First-principles data

Formula & Space group & Case & Theory & Largest spin moment on one atom [μB] \\
\hline
(010)-oriented Ba2RuO2Se2 surface & C2/m, no. 12 & thickness t = 4.0 Å & HSE12s & 1.301 \\